Computed values

Within PBEsol, hexagonal close-packed Zr (under 2 GPa) is found to have a ρλ figure of merit for basal-plane transport of 14.07 10⁻¹⁶ Ω m² and a ρλ along the c-axis of 9.164 10⁻¹⁶ Ω m².

Within PBE, chernovite (AsO4Y) is found to have an electron effective mass m* of 0.48 m0.

Within PBEsol, cubic OZn [F-43m] (under 2 GPa) is found to have an a-axis lattice constant of 4.539 Å, a ρ_calc of 5.782 g/cm3, an average nearest-neighbor distance of 1.965 Å, a shortest bond length from Zn to its first coordination sphere of 1.965 Å, a longest Zn bond length in the first coordination shell of 1.965 Å and a volumetric change of -1.316 %. As measured, OZn (P63mc) at ambient pressure has a density of 5.6 g/cm³ (pigment). As measured, OZn (zinc-blende, F-43m) at ambient pressure has a = 4.47 Å.

GaP (+2.4% (001) biaxial strain, out-of-plane dimension fixed) was studied in GW (G0W0@PBE), where its calculated minimum direct band gap equals 2.247 eV. Measurements on unstrained GaP (F-43m) find a smallest direct gap of 2.76 eV (E0 transition).

Within PBEsol, sudburyite (PdSb) [P63/mmc] ((0001) biaxial strain, ε = +3%) is found to have a N(E) within ~0.2 eV of EF of 0.518 states/eV per atom, a ⟨vF⟩ of 7.370 10⁵ m/s, a direction-averaged Drude plasma frequency of 6.716 eV, an ab-plane unscreened plasma frequency of 6.936 eV, an intraband plasma energy for polarisation parallel to the c axis of 6.253 eV and an orientation-averaged ρλ product of 9.728 10⁻¹⁶ Ω m².

Within PBEsol, hcp Ag [P63/mmc] (at 1.5 GPa) is found to have a N(E) within ~0.2 eV of EF of 0.279 states/eV per atom, a ⟨vF⟩ of 13.34 10⁵ m/s, a direction-averaged Drude plasma frequency of 9.125 eV, an ab-plane unscreened plasma frequency of 9.139 eV, an intraband plasma energy for polarisation parallel to the c axis of 9.097 eV and an orientation-averaged ρλ product of 8.131 10⁻¹⁶ Ω m². In experiments on Ag (Fm-3m) at ambient pressure, the plasma energy is 9 eV (approximate, Drude plasma energy) and the plasma energy is 9.1 eV (300 K, infrared Drude fit).

tetragonal Ga2InPSb2 [I-4m2] (in the InGa2PAs2 lattice) was studied in LDA (remark: doubtful: the gap is so narrow that the bands may be crossed or inverted), where its calculated E_gap equals 0.05 eV.

TiCoBi [F-43m] was studied in LDA, where its hole eff. mass (directional harmonic avg.) equals 0.673 m0, its modulus of rigidity (Hill average) equals 59.31 GPa, its E_VRH equals 157.0 GPa, its single-crystal elastic constant C11 equals 263.0 GPa and its single-crystal elastic constant C12 equals 90.36 GPa.

Within PW91, tetragonal AgAlNi [I4mm] is found to have an average volume per atom of 14.2 Å3/atom.

Within PBEsol, zinc-blende CdS is found to have an electron effective mass m* of 0.11 m0. In experiments on CdS (hexagonal, P63mc), the electron mass is 0.21 m_e.

ferroselite (FeSe2) ((100) biaxial strain, ε = +2.4%) was studied in WC, where its strain energy Es equals 15.74 meV/atom and its average in-plane stress (tensile positive) equals 6.418 GPa.

PdNiSi4 [P4/mmm] was studied in MACE-MPA-0 (machine-learned potential), where its wavenumber of the lowest-lying optical phonon at the Brillouin zone centre (negative if imaginary) equals 46.42 cm^-1.